DFT results

Calculations on the reactant complex of the gas-phase protolysis CuCl + CH3CH(CH3)OH → Cu(CH3CH(CH3)O) + HCl (singlet) with PW6B95-D3(BJ)//ωB97X-D3(BJ) (remark: not checked against measurements) yield a relative enthalpy ΔH at 298 K (isolated reactants taken as zero) of -124.9 kJ/mol.